Within rev-vdW-DF2, the bilayer of MoSSe (S-Mo-Se from the bottom) over MoSSe (Se-Mo-S from the bottom) along the sliding path from AbA BcB to AbA CaC (out-of-plane pressure of 8 GPa, stacking labeled bottom to top, anions in uppercase) (remark: the same calculation in r2SCAN+rVV10 missed its lab check; sensitive to the choice of valence shells) is found to have a shear soliton width (Frenkel-Kontorova model) of 1.96 nm.